Simulation summary

Task: estimate the r2SCAN+D3(BJ) result for monoclinic Sn2TiZrSe8 (P2, #3).
Answer: mixing energy relative to ZrSn3Se8 and ZrTi3Se8 in the P2/m structure 20.55 meV atom⁻¹